Calculated properties

r2SCAN meta-GGA predicts that Y2AgZn2 (space group C2/m) has a ρ × λ (worst axis) of 33.8 ×10⁻¹⁶ Ω m².